Simulation summary

| crystal | symmetry | method | remark | theoretical binding energy of the exciton that the optical gap counts [eV] |
|---|---|---|---|---|
| orthorhombic Cd$_3$TeS$_2$ | Fdd2 | the Wannier-Mott model (on r²SCAN's masses and permittivity) | by the Wannier-Mott model | 0.03 |
| cubic HgCd$_3$S$_4$ (mercury cadmium sulfide) | P$\bar{4}$3m | the Wannier-Mott model (on r²SCAN's masses and permittivity) | by the Wannier-Mott model | 0.03 |
| α-Al$_4$SiC$_4$ | - | the Wannier-Mott model (on r²SCAN's masses and permittivity) | by the Wannier-Mott model | 0.06 |
| ilmenite CdSnO3 | R-3 | the Wannier-Mott model (on r²SCAN's masses and permittivity) | by the Wannier-Mott model | 0.16 |
| tetragonal Zn$_2$SiS$_4$ | I$\bar{4}$2m | the Wannier-Mott model (on r²SCAN's masses and permittivity) | by the Wannier-Mott model | 0.11 |
| orthorhombic LaAuS$_2$ (lanthanum gold sulfide) | Pbcm | the Wannier-Mott model (on r²SCAN's masses and permittivity) | by the Wannier-Mott model | 0.09 |
| orthorhombic PbIn$_2$O$_5$ (lead indium oxide) | Cmcm | the Wannier-Mott model (on r²SCAN's masses and permittivity) | by the Wannier-Mott model | 0.10 |
| rhombohedral TlDyS$_2$ (thallium dysprosium sulfide) | R$\bar{3}$m | the Wannier-Mott model (on r²SCAN's masses and permittivity) | by the Wannier-Mott model; 4f levels left out | 0.08 |
| chalcopyrite MgSiAs$_2$ | I$\bar{4}$2d | the Wannier-Mott model (on r²SCAN's masses and permittivity) | by the Wannier-Mott model | 0.03 |
| In3GaO6 | Ia-3 | the Wannier-Mott model (on r²SCAN's masses and permittivity) | by the Wannier-Mott model | 0.15 |
| orthorhombic Ca$_3$GeO | Pnma | the Wannier-Mott model (on r²SCAN's masses and permittivity) | by the Wannier-Mott model | 0.00 |
| monoclinic HgZn$_2$Te$_3$ (mercury zinc telluride) | Cc | the Wannier-Mott model (on r²SCAN's masses and permittivity) | by the Wannier-Mott model | 0.01 |
| cubic Mg$_2$C (magnesium carbide) | Fm$\bar{3}$m | the Wannier-Mott model (on r²SCAN's masses and permittivity) | by the Wannier-Mott model | 0.03 |
| orthorhombic FeP$_4$ (iron phosphide) | C222$_1$ | the Wannier-Mott model (on r²SCAN's masses and permittivity) | by the Wannier-Mott model | 0.03 |
| tetragonal Al$_2$MgGeN$_4$ | I$\bar{4}$2m | the Wannier-Mott model (on r²SCAN's masses and permittivity) | by the Wannier-Mott model | 0.16 |
| tetragonal Zn$_2$SnS$_4$ (zinc tin sulfide) | I$\bar{4}$2m | the Wannier-Mott model (on r²SCAN's masses and permittivity) | by the Wannier-Mott model | 0.07 |
| α-NaFeO2-type HfSrN$_2$ | R$\bar{3}$m | the Wannier-Mott model (on r²SCAN's masses and permittivity) | by the Wannier-Mott model | 0.03 |
| rutile GeO$_2$ | - | the Wannier-Mott model (on r²SCAN's masses and permittivity) | by the Wannier-Mott model | 0.19 |